Calculated properties

rev-vdW-DF2//r2SCAN+rVV10 run on bare copper(111), reaction aniline → C6H6N* + H* (by C-H scission), 0.88 nm² surface unit cell (remark: r2SCAN+rVV10 missed its lab check on barriers) finished: activation barrier relative to the adsorbed state = 1.50 eV, ETS − E(separated reactants) = 0.64 eV
HSE06 (partly with r2SCAN force constants) + T-matrix and Boltzmann transport run on AlN (aluminium nitride), Si incorporated on the N sublattice (Si(N)), q = -1, defect density 1×10²⁰ cm⁻³, without phonon-carrier scattering, orientational average (remark: the same calculation in r2SCAN missed its lab check on dopants that give free carriers; the defect's scattering is probably a little low; the change in the bonds probably reaches beyond the atoms calculated) finished: lattice thermal conductivity κL at 200 K = 211 W m-1 K-1, lattice thermal conductivity κL at 400 K = 111 W m-1 K-1, lattice thermal conductivity κL at 600 K = 78.9 W m-1 K-1